Computed values

Compound; Case; Method; Remark; Result
Ta substituting for Al at the (211) twin boundary in θ-CuAl2; substituting for Al 0.9 Å from the boundary plane, one solute atom per 0.74 nm²; DFT-r2SCAN; not checked against measurements; segregation energy from a substitutional site in bulk CuAl2 (negative if bound) -0.21 eV
Mn on an Al site at the Al-terminated θ-CuAl2(001)/N-terminated WC-type TaN(0001) coincidence interface; 1.08 nm² of interface per solute atom, surface cell ratio 3:15, relative rotation 15°, residual TaN strain 0.1% / -3.7%; DFT-r2SCAN; "not checked against measurements; an idealized interface, with no sites tried inside the TaN"; segregation energy from a substitutional site in bulk CuAl2 (negative if bound) (most stable site) -0.56 eV
Mn substituting for Al at the coincidence interface of Al-terminated θ-CuAl2(001) with O-terminated α-quartz SiO2(0001); one solute atom per 1.08 nm², matched at 3:5 surface cells, rotated by 15°, SiO2 strained by 3.5% and -0.4%; DFT-r2SCAN; "not checked against measurements; an idealized interface, with no sites tried inside the SiO2; the partner has distorted"; segregation energy from a substitutional site in bulk CuAl2 (negative if bound) (most stable site) -0.11 eV